According to DFT-HSE06, Cs3RbPd2Se4 (Cm) has an E_f of -1.04 eV atom⁻¹. At the MS0 level, Sc4BiTe3 (I4/mmm, tetragonal) (remark: doubtful: it includes the strain energy of another functional's geometry) shows an E_f of -1.06 eV atom⁻¹.